Formula & Space group & Method & Remark & Result & lab value \\
\hline
rhombohedral B₂CrO₆Y & R3̄, rhombohedral & GGA-PBE & - & formation energy -2.63 eV per atom & - \\
tetragonal BaCu₂Ge₂ & I4/mmm, tetragonal & r²SCAN & - & formation energy -0.34 eV per atom & - \\
monoclinic As₂Ni₅O₁₂ & C2/m, monoclinic & r²SCAN & - & volume 10.5 Å³ per atom & - \\
orthorhombic Cs₃NiO₃ & Cmcm, orthorhombic & r²SCAN & - & volume 25.0 Å³ per atom & - \\
rhombohedral O₈Rb₃Ru₂ & R3̄m, rhombohedral & r²SCAN & the magnetic order is undecided & largest atomic moment 0.59 μB; magnetisation 0.15 T; size of the spin polarisation at Fermi level 100 %; lead of parallel spins over the best other order 1 meV per magnetic atom & - \\
mawbyite (As₂Fe₂H₂O₁₀Pb) & - & r²SCAN & - & density 5.32 g/cm³; energy above competing phases 13 meV/atom; cohesive energy 4.40 eV/atom & As2Fe2H2O10Pb (carminite, Cccm): density = 5.46 g/cm³ (X-ray density from cell) \\
monoclinic CoHMnO₄ & P2₁, monoclinic & r2SCAN+U & - & calculated least direct gap 1.49 eV & - \\
cryolite-type F₆Na₃Sc & - & HSE & - & formation energy -3.41 eV per atom & - \\